| compound | space group | system | theory | remark | most positive stable charge [e] | lowest stable charge state [e] |
|---|---|---|---|---|---|---|
| rhombohedral BTO | - | substitutional strontium impurity at the titanium site (Sr_Ti) | DD-RSH-CAM | a further charge may be stable | 0.00 | -2 |
| 2H-MoS2 | P63/mmc | Zr on Mo's site | DD-RSH-CAM | - | 0.00 | -2 |
| h-boron nitride | P63/mmc, #194 | gold interstitial (Au_i) | r2SCAN+rVV10 with HSE06 band edges | a lower state may be missing | 1 | -1 |
| tantalum(V) nitride | Cmcm, #63 | substitutional silicon impurity at the tantalum site (Si_Ta), 8f position, CN = 6 (N), average neighbour distance 2.09 Å | r2SCAN with HSE06 band edges | a further charge may be stable; this method missed its lab check | 3 | -1 |